Calculated properties

Calculations on monoclinic HfN<sub>4</sub>Ru<sub>2</sub>Zr in #10 with r2SCAN yield an average distance from Ru to its 6 nearest neighbors of 2.181 Å.